Calculated properties

| formula | space group | system | lab value | functional | theoretical band gap [eV] |
|---|---|---|---|---|---|
| AgHBrI | #6 | - | - | DD-RSH-CAM | 2.86 |
| HfZrTi₂Ni₄Ge₄ | #6 | shear strain of +1.12% between the [010] and [001] directions | - | r²SCAN+rVV10 | 0.71 |
| Zr₂Al₃Ge | #25 | - | - | N12 | 0.00 |
| MoWGe₂Si₂ | #65 | - | - | HISS | 0.00 |
| Ta3NbRe2 | P4/mmm | - | - | DFT-PBEsol | 0.00 |
| Ba₁₀CaLa | #139 | ε_biax = +2% in the (100) plane | - | DFT-PBEsol | 0.00 |
| BaN₂ | #15 | - | - | HISS+SOC | 0.00 |
| ZrS₂ | #166 | - | ZrS2 (P-3m1): band gap = 1.68 eV (n-type) | DFT-HSE06 | 1.51 |
| MnW5Si2 | P-4m2 | - | - | DFT-r2SCAN | 0.00 |
| Ag₂ScInS₄ | #82 | shear strain of +3.6% between the [001] and [100] directions | - | DFT-r2SCAN | 1.92 |
| Fr₂KInH₂F₄ | #139 | at the lattice parameters of Fr₂KBiH₂F₄ | - | DD-r²SCANH+SOC | 8.30 |
| TiNbRu₂ | #12 | - | - | HISS | 0.00 |
| Rb₂TiCl₆ | #164 | - | - | DFT-HSE06 | 3.44 |
| Sc₆Co₃In₂Ga | #65 | - | - | optB88-vdW | 0.00 |
| AlNb₂W₃ | #10 | - | - | DFT-HSE06 | 0.00 |
| BaBeSnO₄ | #8 | - | - | DFT-HSE06 | 4.48 |